{"compound": "monoclinic hafnium oxide", "system": "Sr at the Hf position, total spin moment of 2 μB in the +2 charge state and 1 μB in the +1 charge state, with a metastable structure in the +1 charge state", "method": "DD-r2SCAN + one-dimensional multiphonon theory with HSE06 coupling", "remark": "the host also self-traps holes; from an extrapolated curve; such values missed their lab check badly, and real capture can be far faster", "direct multiphonon hole capture cross-section at 300 K, charge state +1 [cm²]": 3e-17}